Calculated properties

crystal & symmetry & system & method & remark & result \\
\hline
a-SiO2 surface with 4.1 Si-CH3 moieties per nm² & - & one impact of a neutral 25 eV Ar atom, incident along the normal, on a line that passes 0.98 Å from H 1.2 Å above the top and 1.54 Å from H 1.4 Å above the top, slab at 0 K, at the moment of the greatest force on the projectile & r2SCAN molecular dynamics & one trajectory, not a mean; a learned potential made the glass & force experienced by the projectile 10.0 eV/Å; distance from the impinging particle to its closest silicon neighbor 1.87 Å; height of the topmost host atom minus that of the projectile -0.01 Å \\
Al vacancy near the pseudomorphic Al0.5Ga0.5N/GaN(0001) interface & - & 1.0-Å depth in Al0.5Ga0.5N relative to interface 2, where Al0.5Ga0.5N meets the (000-1) N-face of GaN, 4 bonds to N & TASK & one site in one model; one charge is only metastable; the defect moves or rebonds away from this site; not converged with the cell's size; the same calculation in HSE06 missed its lab check & defect transition level (+4/+3) above EV of GaN -0.59 eV \\
HfZrO4 & Pc & Sr on Hf's site next to Sr on Hf's site, polar orthorhombic phase, Hf and Zr in alternate (001) planes, charge -1, spin 1/2, about C1 symmetry, nucleus: Zr with 7 O at 2.03 to 2.38 Å, 2.11 Å from the atom with the most spin & DD-PBE0 on HSE06 geometries & this charge is never the stable one; the sign means little, as η is near 1 & e²qQ/h (⁹¹Zr) -21.9 MHz \\
bare Ta(110) & - & O atom (bonded to H and C, and to Ta of the surface) of intact adsorbed acetylacetone (enol), coverage 0.81 per nm² & r2SCAN ΔSCF on r2SCAN+rVV10 geometries & not checked against measurements & core-level O 1s binding-energy shift (relative to O bonded to H and C in gaseous Hacac, after adding the adsorbate-free surface's work function) -0.17 eV; initial-state part of the O 1s shift (relative to O bonded to H and C in gaseous Hacac, after adding the adsorbate-free surface's work function) 2.34 eV; final-state (screening) part of the O 1s shift (relative to O bonded to H and C in gaseous Hacac, after adding the adsorbate-free surface's work function) -2.51 eV \\
chlorinated m-HfO2(-111) with 9.2 Cl/nm² & - & reaction Hf* + 4 Cl* + CF3COOH(g) → Hf vacancy + HfCl3(CF3COO)(g) + HCl(g) at a top Hf atom (originally bonded to 4 O and 3 Cl), lateral cell area of 1.31 nm² & ωB97M-V//r2SCAN+rVV10 & r2SCAN+rVV10 missed its lab check on which materials etch; includes the strain of a crowded layer; may include a rearrangement of the surface & total reaction energy per atom removed 1.91 eV \\
elementary step CH3CCH* → CH2CCH* + H* on the Al/Cu-terminated η2-CuAl(001) surface, with cell axes ordered b < c < a & - & - & r2SCAN+rVV10//rev-vdW-DF2 & the same calculation in rev-vdW-DF2 missed its lab check; the barrier may be too low, as DFT didn't follow the whole path & ETS − EIS, with the adsorbed reactant as initial state 1.32 eV; ETS relative to the gas-phase reactant -0.61 eV \\
interstitial hydrogen near the interface between HfSiO4 and Si(001) & - & 7.9 Å into the Si from interface 2, the lower (001) face of Si against HfSiO4, bonded to 2 Si at charge +1, bonded to 1 Si at charge -1, Fermi level at the VBM of Si, against H2 molecules & HSE06 & one site in one model; not checked against measurements & formation energy, charge state +1 0.87 eV; formation energy, charge state 0 1.70 eV; formation energy, charge state -1 2.43 eV \\
adsorbed zinc cluster of 3 atoms on the clean Ta-terminated θ-TaN(0001) surface & - & no reaction with the surface & RPBE & the same calculation in r2SCAN+rVV10 missed its lab check; the heaped form may be barely stable, or a saddle & ΔE(upright or heaped − flat-lying) 1.08 eV \\
subsurface interstitial F under the Co/Si-terminated CoSi2(110) surface & - & the most weakly bound atom of an adsorbed layer of 9.9 F atoms/nm² (8 per cell), with the others left on the surface, most stable site 2.15 to 4.3 Å deep & RPBE on rescaled rev-vdW-DF2 geometries & the same calculation in rev-vdW-DF2 missed its lab check on pure metals; the layer reconstructs the surface, and other reconstructions may be lower; a host atom moved far off its site; reference state: metastable, as a structure with a displaced host atom lies lower & ΔE vs. F(ads) 3.18 eV \\
wurtzite (B4) ZnO with a bare (10-10) surface & - & Cl atom (bonded to 2 Zn of the surface) of reacted BCl3 (split into BCl2 (on O and Zn) and Cl (on Zn)), surface coverage 0.75 nm⁻² & HSE06 ΔSCF on r2SCAN+rVV10 geometries & its lab check passed, but had no case like this; other products may be lower & Cl 2p3/2 binding energy (referenced to the vacuum level of the adsorbate-free surface, calibrated to one measured line) 203.74 eV \\
pristine Cu(100) & - & ordered monolayer of the carboxylic acid C8H8O2 (R-COOH → RCOO* + ½ H2, R = benzyl), molecules packed at 5.26 per nm², 2 to a cell & BEEF-vdW on rev-vdW-DF2 geometries & not checked against measurements & SAM formation energy per molecule vs the unfunctionalized surface and gas-phase precursor (negative if exothermic) -0.55 eV; work function of the unfunctionalized surface 4.74 eV \\
Nb_4 cluster on β-Si3N4(10-10) with 4.5 NH2 and 4.5 NH groups per nm² & - & - & r2SCAN+rVV10 & this method missed its lab check; reactions weren't searched for, so a lower one may exist & energy of the surface-bond-breaking configuration relative to the lowest-energy intact configuration -1.78 eV \\
gas-phase dissociative electron attachment e⁻ + MnCp(CO)(OH2) → MnCp(CO)⁻ + H2O & - & - & B2GP-PLYP-D3(BJ)//ωB97X-D3(BJ) & not checked against measurements; a ground state's spin is unsure; spin-contaminated & reaction threshold energy from thermochemistry at 0 K -0.17 eV \\
gallium zinc oxide (amorphous, 1 Ga per 1 Zn) & - & Ga atom (bonded to 4 O at 1.79 to 1.88 Å), pristine, quenched model 6 & r2SCAN with semicore states & such values missed their lab check; a learned potential made the glass & ⁷¹Ga quadrupolar coupling constant C_Q -21.5 MHz \\
amorphous Al2O3 with 7.2 F per nm² & - & ligand transfer F* + SiCl(CH3)3 → Cl* + SiF(CH3)3, which hands Cl to a top Al atom (originally bonded to 2 O and 2 F), 1.11 nm² cell & HSE06-D3(BJ)//r2SCAN+rVV10 & not checked against measurements; one patch of a glass that a learned potential made; the surface is metastable, as it has a lower form & E_ads of the reactant prior to reaction (more negative = stronger binding) -0.93 eV; E_rxn, isolated reactants to isolated products -0.18 eV; reaction energy before product desorption, relative to the separated reactants -0.65 eV; desorption energy of the gaseous reaction product 0.48 eV \\
polar o-Hf0.5Zr0.5O2 with 3.12% of the cations replaced by Be and 1.56% of the O sites left vacant as compensation & - & film orientation (111), biaxial strain +2%, one Zr16Hf15BeO63 SQS, switching path: uniform, polar ↔ spacer layer swap & r2SCAN+rVV10 & this method missed its lab check; another path to the same state is lower; real films switch at far lower fields & intrinsic coercive field from max. dE/dP along the path, forward switching 26.3 MV/cm; theoretical intrinsic coercivity from the steepest slope of the polarization-reversal path, backward 13.0 MV/cm \\
GaP & F-43m & recoiling Ga atom, bonded to 4 P, 144-atom cell at 0 K, kicked about 3° off [-1-1-1], 68° from pointing at a bonded neighbour, on a line that passes 2.1 Å from the P atom 4.0 Å ahead, one trajectory after a recoil of 9.95 eV & r2SCAN molecular dynamics & - & distance between the recoiling atom and its original site 5.15 fs into the recoil 0.27 Å; distance between the recoiling atom and its original site 9.52 fs into the recoil 0.49 Å; distance between the recoiling atom and its original site 11.76 fs into the recoil 0.60 Å; distance between the recoiling atom and its original site 18.68 fs into the recoil 0.94 Å; distance between the recoiling atom and its original site 25.96 fs into the recoil 1.27 Å; distance between the recoiling atom and its original site 39.29 fs into the recoil 1.83 Å \\
amorphous Nb2O5 & - & reaction Nb-O + HF → Nb-F + H-O of one molecule with one Nb-O bond, at one 1.79 Å bond picked for a low transition state, with the attacked Nb bonded to 6 O, and the leaving O to 2 Nb at an angle of 144° to the bond, in the product & r2SCAN+rVV10 & a learned potential made the glass; other bonds change too; the molecule falls apart with no barrier; the attacked bond doesn't fully break & Bader charge on Nb at the site of attack 2.91 e; atoms-in-molecules (AIM) net charge of the leaving oxygen -1.25 e; Bader charge of the molecule-derived F -0.74 e; QTAIM charge of the transferred H atom 0.64 e \\
amorphous In-Ga-Zn oxide (In:Ga:Zn = 1:3:6) & - & Zn atom (bonded to 4 O; 4.00 Å from the defect) at an O vacancy (charge +2; the missing O was bonded to 1 Ga and 2 Zn; nearest metals Zn at 1.8 Å, Ga at 2.4 Å, Zn at 2.5 Å, Zn at 2.7 Å and Ga at 2.8 Å) & HSE06 on r2SCAN geometries & such values missed their lab check; a learned potential made the glass; includes a lasting rearrangement of the glass & electric quadrupole interaction constant C_Q(⁶⁷Zn) -24.5 MHz \\
titanium & P63/mmc & vacancy-mediated Ca diffusion, on the Ti sublattice, in a pair with one Ti vacancy & PBEsol on r2SCAN geometries & the same calculation in r2SCAN missed its lab check on differences between solutes; a structure wasn't relaxed in its final electronic state & activation energy of diffusion with equilibrium vacancies 2.44 eV; diffusion activation energy at constant vacancy concentration 0.22 eV \\
an O vacancy near the interface of amorphous HfO2 on amorphous Al2O3 & - & 0.9 Å into the amorphous HfO2 from interface 1, at a site bonded to 1 Al + 2 Hf, Fermi level at the VBM of amorphous HfO2, against O2 molecules & HSE06 & one site in one model; the defect moves or rebonds away from this site; not converged with the cell's size; a lower structure may be missing; not checked against measurements & formation energy, charge state +2 -1.74 eV \\
SiHCl2 adsorbed on a PtSi(011) slab (axes b < a < c), Si-terminated and precovered with 17.7 Pt per nm² & - & simulation cell of 1.58 nm² in the surface plane & r2SCAN+rVV10//rev-vdW-DF2 & the same calculation in rev-vdW-DF2 missed its lab check on clean surfaces; an adsorbed state may be short-lived & formation energy E_f with respect to gaseous HCl, SiH4 and H2 -3.39 eV; E_ads − E_ads(clean surface), positive if weaker -0.54 eV \\
cyclo[CH2CH2CH2CH2CH2]* + * → cyclo[CH2CH2CH2CH2CH]* + H* on Mo/Si-terminated MoSi2(110) of the tetragonal polymorph & - & - & rev-vdW-DF2 & not checked against measurements & reaction energy with each species adsorbed separately 0.34 eV \\
4-atom W cluster on CH3-covered Si(111) with full coverage of one CH3 on each top-layer Si atom & - & putative global minimum, unreacted with the surface & r2SCAN+rVV10 & this method missed its lab check; the intact adatom is only metastable; rests on an intact structure that is metastable against reacting with the surface; the program warned about an electronic state & cluster binding energy per atom vs. separated adatoms on the surface (positive = bound) 3.31 eV \\
cassiterite (tin dioxide) & - & Mn_Sn, overall spin moment 3 μB when the defect charge is 0, 4 μB when it is -1 & DD-r2SCAN + one-dimensional multiphonon theory with HSE06 coupling & other routes probably dominate; such values missed their lab check badly, and real capture can be far faster & direct multiphonon-emission cross section for valence-band hole capture at 300 K, q = -1 3.8e-24 cm² \\
gallium zinc oxide (amorphous, 2 Ga per 1 Zn) & - & O atom (bonded to 3 Ga; 2.91 Å from the defect) at an O vacancy with one H 3.0 Å away (charge -1; as H on metal; the missing O was bonded to 2 Ga and 2 Zn; the metals nearest to the vacant site are Ga at 1.1 Å, Ga at 1.7 Å, Zn at 2.5 Å, Ga at 3.2 Å and Zn at 3.4 Å) & r2SCAN & not checked against measurements; a learned potential made the glass; metals trap two of the electrons; includes a lasting rearrangement of the glass; without the cell's charged background, about 0.2 eV higher per unit of positive charge; with the core hole its sign may differ & ΔEB(O 1s, initial state) with respect to the pristine-film O average -0.22 eV; O 1s binding energy shift in the initial-state approximation, relative to the same atom without the defect 0.41 eV \\
one excess Ag atom in hydrogenated a-SiN at 20 at.% H & - & net charge +1, mean of the cells & r2SCAN & the glass is a bond-switching model; the guest binds to a flaw of the glass in some cells & Bader net charge qB of Ag at the initial site of the migration path 0.56 e; M_tot (initial state of migration) 0.0 μ_B; dNN(Ag) in the initial state of migration 2.07 Å; E_strain of the glass (initial state of migration) 0.35 eV \\
reaction Ni(tmeda)Cl2* → Ni(CH3N(CH2)CH2CH2N(CH3)CH3)Cl2* + H* on Al/Ni-terminated NiAl(110) precovered with 11.0 H per nm² & - & 1.64 nm² cell, tmeda: tetramethylethylenediamine & RPBE//rev-vdW-DF2 & any barrier to entering the layer is left out; may be bound too weakly, as this method favours another spin & ETS relative to the gas-phase reactant 1.91 eV \\
[Hg(CH2N5)(OH)(H2O)]⁰(aq) & - & T-shaped, singlet, ligand bound by 1 ring N; ligand, in any protonation state: 5-aminotetrazolate & B3LYP-D4/C-PCM with no outer waters & - & bond length r(O-H) at the H bearing the most positive charge 0.970 Å; vibrational zero-point energy 231.8 kJ mol⁻¹; CN_Hg 3 \\
COOH adsorbed on Mo(110) precovered with 1.1 PhMe per nm² & - & 1.75 nm² cell & rev-vdW-DF2 & - & d_min(O–Mo), adsorbate O to surface Mo 2.20 Å; d_min(C–Mo), adsorbate C to surface Mo 2.16 Å; length of the O–C bond in the adsorbed state 1.37 Å; length of the O–H bond in the adsorbed state 0.98 Å \\
Al-site Zn at the [1-10] symmetric tilt Σ3 (112) grain boundary in CsCl-type IrAl & - & solute at its minimum-energy site, area per solute 0.88 nm² & r2SCAN & - & minimum Zn-Al distance from the solute 2.57 Å; minimum Zn-Ir distance from the solute 2.60 Å; Zn solute charge from Bader analysis 0.47 e; Zn solute Voronoi volume 14.2 Å^3 \\
reaction Sc(Me-amd)Cp2* → Sc(CH3NC(CH3)NCH2)Cp2* + H* on Al/Sc-terminated Al3Sc(111) precovered with 6.9 CH3 per nm² & - & 2.03 nm² cell, Me-amd: N,N'-dimethylacetamidinate & harmonic transition-state theory on rev-vdW-DF2 & this method missed its lab check on clean surfaces' barriers; may be too fast, as any rise to the separated fragments isn't counted & log10(kf/s⁻¹) at 200 °C -5.0; log10(kf/s⁻¹) at 300 °C -2.0; log10(kf/s⁻¹) at 400 °C 0.1; log10 γ (reaction probability per gas-phase collision with the surface, no blocking by the layer, 300 °C) -15.5 \\